Computed values

With DFT-PBEsol, we obtain for Ag2Pt2Ga (Immm) a computed electronic band gap of 0.00 eV.